Ba₃Pb₅ (space group #63), DFT-r2SCAN optimised structure, b0 < a0 < c0 by r²SCAN + SOC + Boltzmann transport with a constant relaxation time (remark: the same calculation in r2SCAN missed its lab check on Hall coefficients for a constant mean free path) => low-field Hall coefficient R0 for H ∥ a at T = 295 K 20.8 ×10⁻¹⁰ m³/C, ordinary RH at 295 K (H ∥ b, low-field limit, negative if electron-like) 35.1 ×10⁻¹⁰ m³/C, ordinary weak-field Hall coefficient at 295 K with the field along the c axis (negative for electron-like carriers) 11.7 ×10⁻¹⁰ m³/C, ordinary ⟨RH⟩ (295 K, B → 0, orientation average) 22.5 ×10⁻¹⁰ m³/C
CF₂ adsorption on fluorinated rutile-phase TiO₂(110) (5.2 F_t and 5.2 F_br per nm²), coverage 0.87 per nm², reacted: CF4 (with F2 from the surface, unbound) by rev-vdW-DF2//r²SCAN+rVV10 (remark: not checked against measurements; electrons probably enter the slab's conduction band, so it's sensitive to the cell and method; depends on the slab's thickness; the surface is metastable, as it has a lower form; other products may be lower) => reactive adsorption energy from the gas (negative if exothermic) -1.51 eV
acac ligand loss from Al(acac)* to give Al* + acac* on Mo(321), acac: acetylacetonate by RPBE//rev-vdW-DF2 (remark: the saddle has no imaginary mode on a rigid slab; DFT didn't follow the whole path) => activation energy (Ea) relative to the adsorbed reactant state 1.23 eV
α-cristobalite SiO₂(101) surface with 4.9 single silanol groups per nm², Cl atom (bonded to Al; accepting 2 H bonds from O) of intact adsorbed AlMe2Cl, 0.61 nm⁻² coverage by HSE06 ΔSCF on r²SCAN+rVV10 geometries (remark: not checked against measurements) => core-level Cl 2p3/2 binding-energy shift (relative to Cl bonded to Al in gaseous AlMe2Cl) -0.73 eV
inward diffusion of N at the Ir(111) surface, the most weakly bound atom of an adsorbed layer of 10.3 N atoms/nm² (6 per cell), with the others left on the surface, from its most stable site on the surface to that up to 2.15 Å deep by r²SCAN+rVV10 + harmonic transition-state theory on rescaled rev-vdW-DF2 geometries and vibrations (remark: not checked against measurements; metastable, as a structure with two adatoms bonded lies lower) => common logarithm of the first-order rate constant (s⁻¹) at 200 °C -16.9, common logarithm of the first-order rate constant (s⁻¹) at 300 °C -11.7, common logarithm of the first-order rate constant (s⁻¹) at 400 °C -8.0
Hf₀.₅Zr₀.₅O₂ + 12.5 at.% Al + 12.5 at.% Nb (cation basis), orthorhombic Pbca, antipolar, zero pressure, one Hf₁₂Zr₁₂Al₄Nb₄O₆₄ SQS by HSE06 on r²SCAN+rVV10 geometries (remark: not checked against measurements) => highest occupied level relative to that of the polar Pca2_1 phase, aligned at the anions -0.03 eV, anion-aligned conduction band edge, with the polar Pca21 phase's conduction band edge as zero -0.25 eV
supported Ir_4 cluster on a single layer of WSe₂, lowest-energy non-flat-lying structure by r²SCAN+rVV10 => minimum Ir–Ir distance within the cluster 2.46 angstrom, nearest-neighbour distance to surface Se 2.38 angstrom, total Bader charge of the cluster 0.11 e, ms of the cluster (Hirshfeld, net) 0.0 μ_B, cluster/support interaction energy with the isolated cluster kept at its adsorbed geometry (positive for attraction) 4.30 eV
a Si dangling bond (backed by three O) near the interface of SiO2 on Si(001) (model 2), 2.6 Å into the amorphous SiO2 from interface 1, total charge 0, reaction: among the atoms of Si• + HCl, a step that breaks H-Cl and Si-H and forms Si-H and Si-Cl by DFT (r2SCAN) (remark: one path at one site in one model; a more direct path may be much lower; not checked against measurements) => barrier for the forward reaction 1.22 eV, reverse barrier 0.71 eV
elementary step CHCHCHCHC* → CHCHCH* + CHC* on NiAl(110) with mixed Al/Ni termination by RPBE//rev-vdW-DF2 (remark: not checked against measurements) => ΔE_rxn (species adsorbed separately) 0.95 eV
wurtzite Al0.67Sc0.33N with Y on 16.7% of the cation sites, (0001) film at +1% biaxial strain, one quasi-random Al24Sc16Y8N48 cell by r²SCAN+rVV10 => ECN(N) 3.6, average first-shell bond length of N 2.003 angstrom
gaseous SiBr2Cl2 by PBE0-D3(BJ) => Si–Cl distance 2.03 angstrom, Si–Br distance 2.19 angstrom
clean Cu(111), reaction [C2H2O2]H* + RuO4 → [C2H2O2]ORuO2(OH)* at a full inhibitor layer of acetic acid (bound by AcOH → C2H3O2* + ½ H2; 6.7 per nm²), 1.48 nm² surface unit cell, gas-phase pressure of 10 Pa by transition-state theory on optB88-vdW//r²SCAN+rVV10 (remark: not checked against measurements; from a constrained structure, not a true saddle; the adsorbed precursor is ionized, so this holds only at about one per cell; the product can fall back, so it assumes a further step that takes 1 s; with estimated vibrations) => common logarithm of the net per-site reaction rate in s⁻¹ at 150 °C, competition from other reactions ignored -2.6, common logarithm of the net per-site reaction rate in s⁻¹ at 250 °C, competition from other reactions ignored -4.6, common logarithm of the net per-site reaction rate in s⁻¹ at 350 °C, competition from other reactions ignored -5.9
extra K atom in amorphous SiOₓ with x = 1.5, in charge state +1, mean value across supercells by r²SCAN+rVV10 on r²SCAN geometries (remark: not checked against measurements; the glass is a bond-switching model) => effective migration barrier over 10 Å, measured from the lowest site 1.34 eV
gas-phase reaction SiPh(OMe)3 → Si(OMe)3 + Ph by ωB97M-V//PBE0-D3(BJ) (remark: not checked against measurements) => ΔH_diss(298 K) of the bond 458.1 kJ/mol, Gibbs energy change on reaction at 298 K and 1 bar 401 kJ/mol, Gibbs energy change on reaction at 500 K and 1 bar 361 kJ/mol, Gibbs energy change on reaction at 700 K and 1 bar 322 kJ/mol
clean C54-TiSi₂(001), tricarbonyl(trimethylenemethane)ruthenium adsorbed on a full inhibitor layer of trimethoxy(propyl)silane (bound by Si(nPr)(OMe)3 → SiC5H13O2* + CH3O*; 1.3 per nm²), less one molecule per cell,, 1.57 nm² periodic slab model by transition-state theory on rev-vdW-DF2//r²SCAN+rVV10 (remark: not checked against measurements; the slab has a lower form; with estimated vibrations) => Arrhenius E_des for intact molecular desorption at 250 °C 3.04 eV, log10 k_des (k_des in s⁻¹) for desorption of the intact molecule at 150 °C -17.0, log10 k_des (k_des in s⁻¹) for desorption of the intact molecule at 250 °C -10.1, log10 k_des (k_des in s⁻¹) for desorption of the intact molecule at 350 °C -5.4
surface-bound atomic boron on ruthenium (0001), 1.7 × 10¹⁴ B atoms/cm², lowest-energy position by BEEF-vdW on rescaled rev-vdW-DF2 geometries (remark: the same calculation in rev-vdW-DF2 missed its lab check on pure metals) => reaction energy ΔE of BH₃(g) → B(ads) + 3/2 H₂(g) (ΔE < 0 exothermic) -0.87 eV
SiMe3(NH2) adsorbed on hydroxylated α-Al2O3(0001), with 15.3 bridging OH per nm², non-dissociative adsorption, θ = 0.73 nm⁻² by r²SCAN+rVV10 => net charge of the adsorbed species by Bader partitioning 0.00 e, vacuum level shift ΔE_vac due to adsorption 0.02 eV
a-In-Zn-O (cation ratio In:Zn = 2:1), In atom (bonded to 5 O; 3.66 Å from the defect) at interstitial H (charge -1; as H on metal; nearest metals In at 1.8 Å, In at 1.9 Å, Zn at 2.9 Å, In at 3.0 Å and Zn at 3.4 Å) by LAK on r²SCAN geometries (remark: such values missed their lab check, which had only other elements; a learned potential made the glass; usually not the lowest form at this charge) => ¹¹⁵In NMR quadrupolar coupling parameter C_Q 243 MHz
Si(100)-(2×1), with one H on each dimer atom, reaction RuO4 → RuO3* + O* (with further changes of bonds, opening one of the surface's Si-Si bonds, with one of its O inserted into a bond of the surface), 1.18 nm² cell by r²SCAN+rVV10 (remark: not checked against measurements; other bonds change too; the path was followed in a higher electronic state) => energy of the adsorbed products relative to the separated reactants -4.41 eV
gaseous NHCl⁺, triplet, cation of: chlorohydridonitrogen by ωB97X-D3(BJ) (remark: a ground state's spin is unsure) => E_ZPE 0.330 eV
hydroxylated monoclinic HfO₂(1̄11) surface with terminal and bridging OH densities of 2.3 and 2.3 nm⁻², respectively, reaction O-SiMe2(NMe2)* + H2O → O-SiMe2(OH)* + HNMe2 (co-reactant's ligand exchange; following O-H* + SiMe2(NMe2)2 → O-SiMe2(NMe2)* + HNMe2; the grafted Si is bonded to one O of the surface), 1.31 nm² simulation cell by r²SCAN+rVV10 (remark: this method missed its lab check on barriers; a higher saddle may lie on the way; the barrier may be largely the molecule's release from another site) => activation energy from the adsorbed state 2.42 eV, ΔE‡ measured from the infinitely separated reactants 1.11 eV, reverse barrier from the adsorbed products 2.23 eV
cubic boron phosphide, As atom occupying a B lattice site (AsB), 1 × 10²⁰ neutral defects per cubic centimeter by HSE06 (partly with r²SCAN force constants) + T-matrix and Boltzmann transport (remark: the same calculation in r2SCAN missed its lab check; rough, as its electronic state depends on the k-points; the force constants are rough) => avg. phonon-defect scattering rate (ΔM only, f = 1.5 THz) 0.16 ns⁻¹, avg. phonon-defect scattering rate (ΔM only, f = 2 THz) 0.57 ns⁻¹, avg. phonon-defect scattering rate (ΔM only, f = 3 THz) 4.2 ns⁻¹, avg. phonon-defect scattering rate (ΔM only, f = 4 THz) 26 ns⁻¹, avg. phonon-defect scattering rate (ΔM only, f = 6 THz) 250 ns⁻¹, avg. phonon-defect scattering rate (ΔM only, f = 8 THz) 84 ns⁻¹
the gas-phase dissociative ionization e⁻ + MoEtCl4 → MoCl4⁺ + C2H5 + 2 e⁻ by ωB97M-V//ωB97X-D3(BJ) (remark: not checked against measurements) => reaction threshold energy from thermochemistry at 0 K 9.85 eV
Rh(PF₃) adsorbed on Si-terminated MnP-type RhSi(011) (axes b < a < c) by rev-vdW-DF2 (remark: this method missed its lab check) => formation energy ΔEf with respect to solid rhodium and gaseous HF, PH₃ and H₂ -2.56 eV